DFT results

crystal, case, theory, remark, result
amorphous SiO2 with 4.1 OH per nm², "reaction O-[C4H12NSi]* + Hf(NMe2)4 → O-Hf(NMe2)3* + [C4H12NSi]NMe2 (Hf(NMe2)4 = tetrakis(dimethylamido)hafnium) at a full inhibitor layer of bis(dimethylamino)dimethylsilane (bound by SiMe2(NMe2)2 + H* → SiC4H12N* + C2H7N; 2.1 per nm²), less one molecule per cell,, 1.45 nm² cell, gas at 10 Pa", transition-state theory on HSE06-D3(BJ)//r²SCAN+rVV10, not checked against measurements; one patch of a glass that a learned potential made; the reference layer relaxed to a lower form; the slab has a lower form; with estimated vibrations, "log10 of the site-normalised net rate (s⁻¹) at 150 °C, parallel reactions not considered -16.8; log10 of the site-normalised net rate (s⁻¹) at 250 °C, parallel reactions not considered -14.6; log10 of the site-normalised net rate (s⁻¹) at 350 °C, parallel reactions not considered -13.1"
non-crystalline Si3N4 with 4.3 surface NH2 and 4.3 surface NH per square nanometer, "reaction N-H* + Hf(MeCp)2Me2 → N-Hf(MeCp)Me2* + MeCpH (Hf(MeCp)2Me2 = dimethylbis(methylcyclopentadienyl)hafnium), 2.33 nm² periodic slab, gas held at 10 Pa", transition-state theory on ωB97M-V//r²SCAN+rVV10, r2SCAN+rVV10 missed its lab check on sticking probabilities; its edge-sharing tetrahedra may be unusually reactive; one patch of a glass that a learned potential made; the slab has a lower form; with estimated vibrations, "log10 of the site-normalised net rate (s⁻¹) at 150 °C, parallel reactions not considered -15.6; log10 of the site-normalised net rate (s⁻¹) at 250 °C, parallel reactions not considered -13.2; log10 of the site-normalised net rate (s⁻¹) at 350 °C, parallel reactions not considered -11.6; log10 of the site-normalised net rate (s⁻¹) at 450 °C, parallel reactions not considered -10.4"
bare Ru(0001), "reaction [S]* + HfCl4 → Cl* + [S]HfCl3* at a full inhibitor layer of benzenethiol (bound by PhSH → C6H5* + S* + ½ H2; 1.9 per nm²), 1.57 nm² cell, gas at 10 Pa", transition-state theory on optB88-vdW//r²SCAN+rVV10, "not checked against measurements; an unconfirmed saddle; the product can fall back, so it assumes a further step that takes 1 s; the separated products may be too high; with estimated vibrations", "log10 of the site-normalised net rate (s⁻¹) at 150 °C, parallel reactions not considered -9.1; log10 of the site-normalised net rate (s⁻¹) at 250 °C, parallel reactions not considered -9.9; log10 of the site-normalised net rate (s⁻¹) at 350 °C, parallel reactions not considered -10.4"
a-Al2O3 with a surface OH coverage of 7.2 per nm², "reaction O-H* + MoCl5 → O-MoCl4* + HCl at a full inhibitor layer of benzotriazole (bound by benzotriazole + OH* → C6H4N3* + H2O; 3.6 per nm²), 1.11 nm² periodic slab, gas held at 10 Pa", transition-state theory on rev-vdW-DF2//r²SCAN+rVV10, "not checked against measurements; a structure isn't fully relaxed; from a constrained structure, not a true saddle; one patch of a glass that a learned potential made; the final products' energy is unknown; the slab has a lower form; with estimated vibrations", "log10 of the site-normalised net rate (s⁻¹) at 250 °C, parallel reactions not considered -35.2; log10 of the site-normalised net rate (s⁻¹) at 400 °C, parallel reactions not considered -27.9; log10 of the site-normalised net rate (s⁻¹) at 550 °C, parallel reactions not considered -23.2"
W(110) (clean surface), "reaction C4H10O3P* + H2 → BuPO3H2 + H* at a full inhibitor layer of butylphosphonic acid (bound by BuPO3H2 → PC4H10O3* + ½ H2; 5.4 per nm²), 1.48 nm² periodic slab, gas held at 10 Pa", transition-state theory on rev-vdW-DF2//r²SCAN+rVV10, r2SCAN+rVV10 missed its lab check on layers' densities and losses; the loss may only thin the layer, "log10 of the site-normalised net rate (s⁻¹) at 150 °C, parallel reactions not considered -18.8; log10 of the site-normalised net rate (s⁻¹) at 250 °C, parallel reactions not considered -13.1; log10 of the site-normalised net rate (s⁻¹) at 350 °C, parallel reactions not considered -9.5; log10 of the site-normalised net rate (s⁻¹) at 450 °C, parallel reactions not considered -7.6"